RPBE ΔSCF on r²SCAN+rVV10 geometries run on adsorbate-free Mo(110), surface Mo atom (bonded to 10 Mo, and to C and O of the adsorbate; 0.1 Å above the adsorbate-free surface's top heavy atom) beside intact adsorbed EtCOOH, at a coverage of 0.89/nm² (remark: its lab check passed, but had no case like this) finished: Mo 3d5/2 BE (vs. E_F, one-point calibration to experiment) = 227.77 eV, E_B(Mo 3d5/2) − E_B(substrate Mo 3d5/2) = -0.12 eV